Simulation summary

At the r2SCAN level, Li2GaBS4 in I-4 shows an atomic volume of 17.4 Å³ per atom.
At the r2SCAN level, Ca2MgAl2 in Immm, No. 71 shows an atomic volume of 26.7 Å³ per atom.
At the r²SCAN+U level, Rb2UBr2Cl4 in C2/m, No. 12 shows an atomic volume of 34.6 Å³ per atom.
According to r2SCAN, Sc2Cu3Al5 in Cmc21 has an atomic volume of 15.8 Å³ per atom.